Computed values

Calculations on NaSrP [P4/nmm] with r²SCAN+rVV10 yield a theoretical density of 3.10 g/cm³ and a crystal binding energy relative to isolated atoms of 3.18 eV atom⁻¹.

With BEEF-vdW, we obtain for ScAuGe [P-6m2] a theoretical density of 9.04 g/cm³ and a total DOS at the Fermi energy of 0.22 per eV per atom.

In the lab, Ca(ClO2)2 (phase not stated) shows a density of 2.71 g/cm³ (298 K). Calculations on Ca(ClO2)2 [C2/m] with r²SCAN+rVV10 yield a theoretical density of 2.97 g/cm³, a formation energy with respect to competing phases of 294 meV/atom and a crystal binding energy relative to isolated atoms of 3.27 eV atom⁻¹.

Calculations on Tl7PtSe8 [Fm-3m] with r²SCAN yield a theoretical density of 8.85 g/cm³, a formation energy with respect to competing phases of 90 meV/atom, a crystal binding energy relative to isolated atoms of 2.85 eV atom⁻¹ and a total DOS at the Fermi energy of 0.66 per eV per atom.